compound	case	method	remark	result
AlN(10-10) with all Al on-top sites singly occupied by NH2 and all N on-top sites by H	band of the Al-N stretch of NH bonded to Al and Hf (mixed with the motion of the slab's own bonds; one mode per cell) at the reacting site after the step N-H* + Hf(NMe2)4 → N-Hf(NMe2)3* + HNMe2, 0.9 nm² supercell	r2SCAN+rVV10	the product may have lower forms	mean bond length ⟨r⟩ of the stretching bonds 1.812 Å
amorphous SiO2 surface carrying 4.1 × 10¹⁴ OH/cm²	band of the O-H stretch of OH bonded to Si (2 modes per cell) at the reacting site before the step O-H* + SiH3(NiPr2) → O-SiH3* + HNiPr2, 1.5 nm² supercell	r2SCAN+rVV10	one small patch, and a learned potential made the glass	mean bond length ⟨r⟩ of the stretching bonds 0.960 Å; Cartesian interatomic force constant along the bond 50.7 eV/Å²
Si(100)-(2×1), with one H on each dimer atom	band of the Si-H stretch of SiH bonded to three Si (one mode per cell) at the reacting site after the step Si-H* + MoO2Cl2 → Si-MoO2Cl* + HCl, 1.2 nm² cell	rev-vdW-DF2	the product may have lower forms	mean bond length ⟨r⟩ of the stretching bonds 1.500 Å
clean Si0.75Ge0.25(001)-2×1	band of the Si-H stretch of SiH bonded to Ge and two Si (one mode per cell) at the reacting site after the step SiH2Cl2(g) → SiHCl2* + H* (at the two atoms of one dimer (bare Si and bare Si)), 2.4 nm² supercell	rev-vdW-DF2	the product may have lower forms	mean bond length ⟨r⟩ of the stretching bonds 1.506 Å
NH2/NH-terminated β-Si3N4(0001) (6.0 NH2 nm⁻², 6.0 NH nm⁻²)	band of the Si-N stretch of NH2 bonded to Si (mixed with the motion of the slab's own bonds; one mode per cell) at the reacting site before the step N-H* + SiH2I2 → N-SiH2I* + HI, 1.5 nm² supercell	r2SCAN+rVV10	-	mean bond length ⟨r⟩ of the stretching bonds 1.728 Å; Cartesian interatomic force constant along the bond 20.2 eV/Å²; contrib. of named motion to band 65 %
hydroxylated α-Al2O3(0001) surface with 15.3 bridging OH groups per nm²	band of the O-H stretch of weakly hydrogen-bonded OH bonded to two Al (the higher in wavenumber of 2 such; 2 modes per cell) at the reacting site after the step O-H* + MoOCl4 → O-MoOCl3* + HCl, 1.4 nm² supercell	DFT-PBEsol	the product may have lower forms	mean bond length ⟨r⟩ of the stretching bonds 0.980 Å
H/Ge(100)-(2×1) at 1 ML coverage (one H on each dimerized Ge)	band of the antisymmetric C-H stretch of CH2 bonded to C and N (2 modes per cell) at the reacting site after the step Ge-H* + Hf(NEtMe)4 → Ge-Hf(NEtMe)3* + HNEtMe, 1.3 nm² supercell	rev-vdW-DF2	the product may have lower forms	mean bond length ⟨r⟩ of the stretching bonds 1.112 Å
OH/4H-SiC(0001) (1 ML, Si on-top sites)	band of the O-H stretch of hydrogen-bonded OH bonded to Si (3 modes per cell) at the reacting site before the step O-H* + SiMe3(NMe2) → O-SiMe3* + HNMe2, 1.0 nm² supercell	DFT-PBEsol	an idealized termination	mean bond length ⟨r⟩ of the stretching bonds 0.986 Å
hydroxylated wurtzite ZnO(0001), with 5.6 bridging OH per nm²	band of the O-H stretch of OH bonded to three Zn (one mode per cell) at the reacting site after the step O-H* + SiMe3(NMe2) → O-SiMe3* + HNMe2, 1.1 nm² cell	DFT-PBEsol	the slab has an unscreened polarization field; the product may have lower forms	mean bond length ⟨r⟩ of the stretching bonds 0.973 Å
H/Si0.25Ge0.75(001)-(2×1) (covered except at the reacting site)	band of the antisymmetric Ge-H stretch of GeH3 bonded to Si (4 modes per cell) at the reacting site after the step Ge2H6(g) → GeH3* + GeH3* (at the two atoms of one dimer (bare Si and bare Si)), 2.5 nm² supercell	DFT-PBEsol	the product may have lower forms	mean bond length ⟨r⟩ of the stretching bonds 1.538 Å
OH-covered monoclinic HfO2(-111) (2.3 terminal OH nm⁻², 2.3 bridging OH nm⁻²)	band of the Hf-O stretch of OH bonded to Hf (mixed with the torsion of OH bonded to Hf; 3 modes per cell), 1.3 nm² supercell	r2SCAN+rVV10	-	mean bond length ⟨r⟩ of the stretching bonds 2.036 Å; Cartesian interatomic force constant along the bond 12.6 eV/Å²; contrib. of named motion to band 74 %
fluorinated β-Ga2O3(010), with 2.9 terminal F and 8.7 bridging F per nm²	band of the Ga-F stretch of F bonded to Ga (4 modes per cell), 1.4 nm² cell	r2SCAN+rVV10	-	mean bond length ⟨r⟩ of the stretching bonds 1.755 Å